Simulation summary

r2SCAN+rVV10 run on substrate-free film of 6 cation layers cut parallel to (0001) from a wurtzite-type AlN crystal (P63mc), adsorption of OH⁻ at the positive polar face and H⁺ at the opposite face, each at an areal density of 3 per 33 Å², 2×2 cell (remark: not checked against measurements) finished: surface stress along the 6.20 Å cell edge (tensile positive) = 2.63 N/m, tension-positive surface stress at right angles to the cell's 6.20 Å side = 3.05 N/m, absolute in-plane shear surface stress parallel to the 6.20 Å cell edge = 0.22 N/m